crystal; space group; theory; remark; result
RbAgF₂; R-3m, rhombohedral; HSE06 hybrid DFT; -; theoretical Eg^dir 5.335 eV
BaZrCu; P4/nmm; MACE-MPA-0 (machine-learned potential); doubtful: it relaxed to a cell whose proportions differ from the given one's by over 8%; bulk modulus K 35 GPa